Crystal, Method, Hirshfeld partial charge on the In atom of the first product [e], Newly formed F–H bond distance in product 2 [Å], Mayer bond order of the new F-H bond in the second product, net charge on F in the second product from Hirshfeld population analysis [e]
abstraction reaction In(CH3)3 + F → In(CH2)(CH3)2 + HF in the gas phase, ωB97X-D3(BJ), 0.58, 0.93, 0.97, -0.22